Crystal	Space group	Functional	Result
orthorhombic BaLaCuTe2Se	Cmcm	r²SCAN+rVV10	rms displacement u_rms of Se along [100] at T = 298 K 0.101 Å; rms displacement of Se along the b axis at 298 K 0.104 Å; square root of the c-axis mean-square displacement (MSD) of Se at 298 K 0.086 Å
tetragonal Fe8Co intermetallic	I4/mmm	r2SCAN	square root of the c-axis mean-square displacement (MSD) of Fe at 298 K 0.068 Å; u_rms of Fe perpendicular to c at 298 K 0.067 Å; square root of the c-axis mean-square displacement (MSD) of Co at 298 K 0.064 Å; u_rms of Co perpendicular to c at 298 K 0.064 Å
triclinic lithium vanadium chloride LiVCl4	P-1	r²SCAN+U+rVV10	rms displacement u_rms of Cl along [100] at T = 298 K 0.115 Å; rms displacement of Cl along the b axis at 298 K 0.124 Å; square root of the c-axis mean-square displacement (MSD) of Cl at 298 K 0.133 Å
hexagonal SrInAsO	P6_3mc	r2SCAN	square root of the c-axis mean-square displacement (MSD) of Sr at 298 K 0.115 Å; u_rms of Sr perpendicular to c at 298 K 0.096 Å; square root of the c-axis mean-square displacement (MSD) of In at 298 K 0.097 Å; u_rms of In perpendicular to c at 298 K 0.101 Å; square root of the c-axis mean-square displacement (MSD) of As at 298 K 0.109 Å; u_rms of As perpendicular to c at 298 K 0.096 Å
Sr2ZnAsP	Cmc21	r²SCAN+rVV10	rms displacement u_rms of As along [100] at T = 298 K 0.082 Å; rms displacement of As along the b axis at 298 K 0.097 Å; square root of the c-axis mean-square displacement (MSD) of As at 298 K 0.089 Å; rms displacement u_rms of P along [100] at T = 298 K 0.084 Å; rms displacement of P along the b axis at 298 K 0.092 Å; square root of the c-axis mean-square displacement (MSD) of P at 298 K 0.105 Å
orthorhombic HfNBr	Pmmn	r²SCAN+rVV10	rms displacement u_rms of Br along [100] at T = 298 K 0.091 Å; rms displacement of Br along the b axis at 298 K 0.179 Å; square root of the c-axis mean-square displacement (MSD) of Br at 298 K 0.113 Å
CaFe2(P2O7)2	P-1	r²SCAN+U	rms displacement u_rms of P along [100] at T = 298 K 0.070 Å; rms displacement of P along the b axis at 298 K 0.069 Å; square root of the c-axis mean-square displacement (MSD) of P at 298 K 0.075 Å; rms displacement u_rms of O along [100] at T = 298 K 0.096 Å; rms displacement of O along the b axis at 298 K 0.098 Å; square root of the c-axis mean-square displacement (MSD) of O at 298 K 0.097 Å
orthorhombic lanthanum scandium sulfide La3ScS6	Pnnm	r2SCAN	rms displacement u_rms of S along [100] at T = 298 K 0.089 Å; rms displacement of S along the b axis at 298 K 0.089 Å; square root of the c-axis mean-square displacement (MSD) of S at 298 K 0.088 Å
Cu2CdSnSeS3	Cm	r2SCAN	rms displacement u_rms of Cu along [100] at T = 298 K 0.133 Å; rms displacement of Cu along the b axis at 298 K 0.135 Å; square root of the c-axis mean-square displacement (MSD) of Cu at 298 K 0.139 Å; rms displacement u_rms of Cd along [100] at T = 298 K 0.124 Å; rms displacement of Cd along the b axis at 298 K 0.120 Å; square root of the c-axis mean-square displacement (MSD) of Cd at 298 K 0.129 Å
orthorhombic magnesium palladium oxide Mg2PdO4	Cmmm	r2SCAN	rms displacement u_rms of Mg along [100] at T = 298 K 0.077 Å; rms displacement of Mg along the b axis at 298 K 0.078 Å; square root of the c-axis mean-square displacement (MSD) of Mg at 298 K 0.068 Å; rms displacement u_rms of Pd along [100] at T = 298 K 0.061 Å; rms displacement of Pd along the b axis at 298 K 0.051 Å; square root of the c-axis mean-square displacement (MSD) of Pd at 298 K 0.047 Å
monoclinic CuAlSeS	Cc	r2SCAN	rms displacement u_rms of Cu along [100] at T = 298 K 0.123 Å; rms displacement of Cu along the b axis at 298 K 0.126 Å; square root of the c-axis mean-square displacement (MSD) of Cu at 298 K 0.125 Å; rms displacement u_rms of Al along [100] at T = 298 K 0.092 Å; rms displacement of Al along the b axis at 298 K 0.094 Å; square root of the c-axis mean-square displacement (MSD) of Al at 298 K 0.091 Å
tetragonal LiGeBO4	I-4	r2SCAN	square root of the c-axis mean-square displacement (MSD) of Li at 298 K 0.126 Å; u_rms of Li perpendicular to c at 298 K 0.098 Å; square root of the c-axis mean-square displacement (MSD) of Ge at 298 K 0.066 Å; u_rms of Ge perpendicular to c at 298 K 0.061 Å; square root of the c-axis mean-square displacement (MSD) of B at 298 K 0.070 Å; u_rms of B perpendicular to c at 298 K 0.068 Å